With DFT-LDA, we obtain for a two-dimensional crystal of GeBi<sub>2</sub>Te<sub>4</sub> in R3m (1 layer) a cleaving energy of 0.33 J/m².
With PBE+D3(BJ), we obtain for a two-dimensional crystal of ordered W<sub>0.5</sub>Mo<sub>0.5</sub>Se<sub>2</sub> in C2/m (1 layer) a cleaving energy of 0.57 J/m².
Calculations on a two-dimensional crystal of CdI2-type MgI<sub>2</sub> (1 layer) with PBE+D3(BJ) yield a cleaving energy of 0.22 J/m².
Calculations on a sheet of Sb4Se3Te3 in C2/m (2 layers) with PBE+D3(BJ) yield a cleaving energy of 0.44 J/m².
With PET-OMat-S+D3(BJ) (machine-learned potential), we obtain for a two-dimensional crystal of ordered In<sub>0.5</sub>Ga<sub>0.5</sub>Se in P-3m1 (1 layer) a cleaving energy of 0.30 J/m².
With optB88-vdW, we obtain for a two-dimensional crystal of InSe in R3m (1 layer) a cleaving energy of 0.28 J/m².
With MACE-MPA-0+D3(BJ) (machine-learned potential), we obtain for a sheet of SnSSe in P2/m (2 layers) a cleaving energy of 0.36 J/m².
With PBE+D3(BJ), we obtain for a two-dimensional crystal of CdCl2-type MgCl<sub>2</sub> (2 layers) a cleaving energy of 0.20 J/m².